Calculated properties

According to r2SCAN+rVV10, Br8 In1 Np1 Pb2 (P2/m) has a valence-band separation E<sub>v1</sub> − E<sub>v2</sub> within the VBM spin channel of 0.07 eV.